Computed values

[optB88-vdW//rev-vdW-DF2] Ru(cyclo[CCHCHCHCH]) adsorbed on Ru(0001) precovered with 3.9 N per nm², 1.02 nm² cell (remark: the same calculation in rev-vdW-DF2 missed its lab check on clean surfaces; the layer rearranges into a higher form than its reference, and a lower one may exist; the search may have missed a lower arrangement of the layer): ΔEf (vs. Ru(s), CH4(g), H2(g)) = 6.09 eV
[ωB97X-D3(BJ)] gaseous Zn(SiHCl2)Cl: dipole moment = 1.42 D
[ωB97X-D3(BJ)] the transition state of the gas-phase ligand exchange Si(CH3)3(N(CH3)2) + AlCl3 → SiCl(CH3)2(N(CH3)2) + Al(CH3)Cl2, singlet path: interatomic distance R(Si-C) of the cleaving bond = 2.97 Å, bond order (Mayer) of the Si–C bond undergoing cleavage = 0.14, interatomic distance R(Al-Cl) of the cleaving bond = 2.17 Å, bond order (Mayer) of the Al–Cl bond undergoing cleavage = 0.90, incipient Si–Cl bond distance = 3.25 Å, Mayer bond order of the developing silicon–chlorine bond = 0.14
[ωB97M-V/SMD//B3LYP-D4] the aqueous cleavage of the Si-N bond of Si(NH2)(OH)2-N(SiH3)2 (a cluster model of silicon nitride) by HF2⁻, 3 further explicit waters, etchant at 1 mol/L, associative path (remark: this method missed its lab check; probably overstates the barrier, as another protonated group would leave first; ωB97M-V's Si-N barriers are far below those from measured etch rates): Gibbs free energy barrier at 25 °C (largest rise from the reactants or any preceding minimum) = 61.9 kJ mol⁻¹, lg(k/s⁻¹) per bond from Eyring theory at 25 °C and c(etchant) = 1 mol/L = 2.0